Computed values

At the r2SCAN on r2SCAN+rVV10 geometries level, a Cl atom (bonded to 3 W of the surface) of the adsorbed product of the step TiCl4 → TiCl3* + Cl* on clean (110) surface of tungsten (coverage 0.88 per nm²) (remark: the product may have lower forms) shows a Bader effective charge of chlorine in the ground state of -0.63 e, a Bader charge of Cl with the core hole (hole charge included) of -0.12 e and a Bader electrons gained by the adsorbate upon core-hole creation (overestimates the charge transfer) of 0.55.
At the r2SCAN on r2SCAN+rVV10 geometries level, a Cl atom (bonded to N of the surface) of reacted Cl2 (split into Cl (on N) and Cl (on Ga)) on bare GaN(10-10) (coverage 1.01 per nm²) (remark: other products may be lower; less sure, as electrons probably drifted into a level that the hole pulls down) shows a Bader charge of Cl with the core hole (hole charge included) of 0.34 e and a Bader electrons gained by the adsorbate upon core-hole creation (overestimates the charge transfer) of 0.55.
At the r2SCAN on r2SCAN+rVV10 geometries level, a Cl atom (in Cl2Hf; bonded to Hf, and to Hf of the surface; accepting an H bond from O) of the adsorbed product of the step O-H* + O-HfCl3* → (O)2HfCl2* + HCl (earlier: HfCl4 binds at O-H and loses Cl as HCl) on hydroxylated monoclinic HfO2(001), with 7.6 bridging OH per nm² (coverage 0.95 per nm²) (remark: the product may have lower forms) shows a Bader effective charge of chlorine in the ground state of -0.70 e, a Bader charge of Cl with the core hole (hole charge included) of 0.04 e and a Bader electrons gained by the adsorbate upon core-hole creation (overestimates the charge transfer) of 0.24.
According to r2SCAN on r2SCAN+rVV10 geometries, a Cl atom (bonded to W) of intact adsorbed WCl5 on bare (100) face of TiN (coverage 0.86 per nm²) has a Bader effective charge of chlorine in the ground state of -0.57 e.
At the r2SCAN level, chlorine trapped by the tungsten vacancy in tungsten mononitride in Pm-3m (Cl next to 3 W and 7 N, host N displaced off the lattice sites) shows a q<sub>Bader</sub>(Cl) of -0.63 e and a QTAIM atomic basin volume of Cl of 16.5 Å³.
At the r2SCAN on r2SCAN+rVV10 geometries level, a Cl atom (in a molecule with no bond to the surface; bonded to Cl) of intact adsorbed Cl2 on β-Si3N4(0001) with 6.0 NH2 and 6.0 NH per nm² (coverage 0.67 per nm²) shows a Bader effective charge of chlorine in the ground state of -0.31 e.
At the r2SCAN on r2SCAN+rVV10 geometries level, a Cl atom (in Cl2Mo; bonded to Mo, and to Co of the surface; one of 2 alike) of the adsorbed product of the step MoCl3* → MoCl2* + Cl* (earlier: MoCl5 dissociates at its bond to Cl, then the fragment gives Cl to the face) on bare Co(0001) (coverage 1.19 per nm²) (remark: the product may have lower forms) shows a Bader effective charge of chlorine in the ground state of -0.54 e, a Bader charge of Cl with the core hole (hole charge included) of -0.01 e, a Bader electrons gained by the adsorbate upon core-hole creation (overestimates the charge transfer) of 0.81 and an initial-state Cl 2p3/2 CLS range over like atoms (max − min) of 0.11 eV.
According to r2SCAN, interstitial Cl in Au in Fm-3m (most stable site, Cl next to 4 Au) has a q<sub>Bader</sub>(Cl) of -0.34 e and a QTAIM atomic basin volume of Cl of 15.3 Å³.
According to r2SCAN, an excess chlorine atom in a-Al<sub>60</sub>Ti<sub>40</sub> (in one cell, at the highest saddle of the easiest endless path, with nearby atoms Ti 2.26, Al 2.29, Ti 2.33, Ti 2.34 Å away) (remark: a learned potential made the glass) has a partial charge on chlorine from Bader analysis of -1.17 e, an approximate partial atomic volume of chlorine of 24.4 Å³, a change in supercell magnetic moment upon Cl insertion of 0.14 Bohr magnetons and a displacement of the most displaced host atom (Al) of 0.87 Å.
At the r2SCAN on r2SCAN+rVV10 geometries level, a Cl atom (in ClF, which has no bond to the surface; bonded to F) of reacted ClF3 (split into ClF (with no bond to the surface) and 2 × F (on Si)) on 4H-SiC(0001), with one H on each top Si atom (coverage 1.02 per nm²) (remark: other products may be lower) shows a Bader effective charge of chlorine in the ground state of 0.27 e.
According to r2SCAN on r2SCAN+rVV10 geometries, a Cl atom (bonded to Ta; one of 5 alike) of intact adsorbed TaCl5 on bare (110) face of GaAs (coverage 0.74 per nm²) (remark: less sure, as electrons probably drifted into a level that the hole pulls down) has a Bader charge of Cl with the core hole (hole charge included) of 0.07 e and a Bader electrons gained by the adsorbate upon core-hole creation (overestimates the charge transfer) of 0.35.
At the r2SCAN level, Cl<sub>i</sub> in trinickel silicide in Pm-3m (another low site, Cl next to 6 Ni, host Ni displaced off the lattice sites, 1.15 Å from the nearest ideal Ni site) shows a q<sub>Bader</sub>(Cl) of -0.61 e and a QTAIM atomic basin volume of Cl of 11.9 Å³.
At the r2SCAN on r2SCAN+rVV10 geometries level, a Cl atom (bonded to Si; one of 4 alike) of intact adsorbed Si2Cl6 on bare (10-10) face of AlN (coverage 1.08 per nm²) (remark: at best metastable, as a reacted form is lower) shows a Bader effective charge of chlorine in the ground state of -0.72 e, a Bader charge of Cl with the core hole (hole charge included) of 0.02 e, a Bader electrons gained by the adsorbate upon core-hole creation (overestimates the charge transfer) of 0.24 and an initial-state Cl 2p3/2 CLS range over like atoms (max − min) of 0.26 eV.
According to r2SCAN on r2SCAN+rVV10 geometries, a Cl atom (bonded to C of the surface) of reacted SiCl4 (split into Cl3Si (on C) and Cl (on C)) on bare diamond(100), with symmetric dimers (2×1) (coverage 0.99 per nm²) (remark: other products may be lower) has a Bader effective charge of chlorine in the ground state of -0.23 e, a Bader charge of Cl with the core hole (hole charge included) of 0.24 e and a Bader electrons gained by the adsorbate upon core-hole creation (overestimates the charge transfer) of 0.45.
At the r2SCAN on r2SCAN+rVV10 geometries level, a Cl atom (in AlCl2; bonded to Al) of the adsorbed product of the step AlCl3 → AlCl2* + Cl* on bare Cu(111) (coverage 1.14 per nm²) (remark: the product may have lower forms) shows a Bader effective charge of chlorine in the ground state of -0.80 e, a Bader charge of Cl with the core hole (hole charge included) of -0.05 e and a Bader electrons gained by the adsorbate upon core-hole creation (overestimates the charge transfer) of 0.70.
At the r2SCAN on r2SCAN+rVV10 geometries level, a Cl atom (bonded to Si of the surface) of reacted SiH2Cl2 (split into ClH2Si (on Si) and Cl (on Si)) on bare 2×2 adatom–rest-atom reconstructed (111) face of Si (coverage 0.65 per nm²) (remark: the real surface's full reconstruction is left out; other products may be lower) shows a Bader effective charge of chlorine in the ground state of -0.75 e, a Bader charge of Cl with the core hole (hole charge included) of -0.03 e and a Bader electrons gained by the adsorbate upon core-hole creation (overestimates the charge transfer) of 0.26.
According to r2SCAN on r2SCAN+rVV10 geometries, a Cl atom (in Cl3Si; bonded to Si; one of 3 alike) of the adsorbed product of the step O-H* + SiCl4 → O-SiCl3* + HCl on (OH + H)/Ge(100)-(2×1) (one pair per dimer, all OH on one side of the row) (coverage 0.78 per nm²) (remark: the product may have lower forms) has a Bader effective charge of chlorine in the ground state of -0.76 e, a Bader charge of Cl with the core hole (hole charge included) of 0.00 e, a Bader electrons gained by the adsorbate upon core-hole creation (overestimates the charge transfer) of 0.14 and an initial-state Cl 2p3/2 CLS range over like atoms (max − min) of 0.22 eV.
At the r2SCAN on r2SCAN+rVV10 geometries level, a Cl atom (bonded to Si; Cl-Si 2.04 Å; one of 2 alike) of intact adsorbed Si2Cl6 on bare, unpassivated (-111) surface of the monoclinic polymorph of ZrO<sub>2</sub> (coverage 0.75 per nm²) (remark: at best metastable, as a reacted form is lower) shows a Bader effective charge of chlorine in the ground state of -0.72 e, a Bader charge of Cl with the core hole (hole charge included) of 0.02 e, a Bader electrons gained by the adsorbate upon core-hole creation (overestimates the charge transfer) of 0.14 and an initial-state Cl 2p3/2 CLS range over like atoms (max − min) of 0.06 eV.
According to r2SCAN, Cl dopant at an N lattice site, cation-plane coherent TB on (111), in hafnium nitride in Fm-3m has a Bader charge of Cl at the site nearest the fault plane of -1.07 e, a nearest-neighbor distance of Cl on the site nearest the fault plane of 2.476 Å, a Bader charge on Cl in the bulk-like region far from the fault of -0.99 e, a shortest interatomic distance to Cl at a site far from the fault of 2.522 Å and a ΔV<sub>rel</sub> at a site remote from the fault plane of 11.6 Å³.